Simulation summary

Within DFT-HSE06, a W–Zr defect pair ($\mathrm{W_{Hf}}$–$\mathrm{Zr_{Hf}}$) in monoclinic HfO$_2$ (space group P2$_1$/c, monoclinic) (charge +1, spin 1/2, about C1 symmetry, nucleus: O with 1 W at 1.95 Å and 2 Hf at 2.12 to 2.21 Å, 1.95 Å from the atom with the most spin) is found to have an isotropic part of the ¹⁷O hyperfine tensor of 0.32 MHz, an A$_{dip}$(¹⁷O) (A∥ = A$_{iso}$ + 2A_dip) of -5.79 MHz, a ¹⁷O nuclear quadrupole coupling e²Qq/h of -2.85 MHz, an asymmetry of the EFG tensor of 0.48, a ∫(ρ↑ − ρ↓) dV over the atom's Voronoi cell of 0.035 electrons and a p-orbital spin population in the atom's PAW sphere of 0.012 electrons.